TASK gives Sn$_{2}$WS$_{5}$Se (P3m1, no. 156) a near-Fermi-level density of states (DOS, window half-width ≈ 0.2 eV) of 0.184 states/eV per atom.

LAK gives TaW$_{3}$B$_{4}$ (Pmm2, no. 25) a near-Fermi-level density of states (DOS, window half-width ≈ 0.2 eV) of 0.336 states/eV per atom.